Simulation summary

With DFT (r2SCAN), we obtain for Cu-site Ni (4-fold site) in Cu7 O12 Sr1 (space group Im3̄) (site fraction 1/14) a density of states within about 0.4 eV of the Fermi energy of 0.427 states/eV per atom, a spin polarisation in the vicinity of the Fermi level of -2.66 %, a net μ_spin per cell of 0.995 μ_B and a largest single-site spin moment (m_max) of 0.909 μ_B.
Calculations on Ta substituting for Ti in TiZn (space group P4/mmm) (1 in 16) with vdW-DF3-opt1 yield a density of states within about 0.4 eV of the Fermi energy of 0.991 states/eV per atom.